MgMoO4 (C2/c), sheet, 1 layer by HISS => electron affinity 4.3 eV
(100) Ag2SnS2Se surface (Cmc21), 12.2 Å thin film by HISS+SOC => electron affinity 4.0 eV
MgLa2IrO6, slab cut parallel to the (010) plane, ≈8-Å-thick layer by r²SCAN => electron affinity 4.5 eV
(001) K2CdSnS4 surface (I-42m), 6.7 Å thin film by TASK => electron affinity 4.6 eV
(010) Pb3Sn2S2Te3 surface (Cm), 6.5 Å thin film by r²SCAN => electron affinity 3.9 eV
(010) CsLiCd3O4 surface (Cm), 5.6 Å thin film by r²SCAN => electron affinity 3.3 eV
cadmium germanium nitride, slab cut parallel to the (010) plane, ≈14-Å-thick layer with the outermost Cd substituted by Hg, indices in the ordered crystal's lattice basis by HISS => electron affinity 4.2 eV
ScBiS2, slab cut parallel to the (010) plane, thickness ≈ 7 Å, indexed as {11-20} in the underlying hexagonal cell by v2-sregTM => electron affinity 4.0 eV
(001) ullmannite-type IrBiTe surface, 6.5 Å thin film by r²SCAN => electron affinity 4.3 eV
(010) SrSn2Te3 surface (Immm), 9.6 Å thin film by r²SCAN => electron affinity 3.4 eV
(001) calcium orthosilicate surface (C2/c), 14.9 Å thin film by r²SCAN => electron affinity 2.1 eV
(100) Rb4OBr2 surface (I4/mmm), 8.1 Å thin film by PBEsol => electron affinity 1.8 eV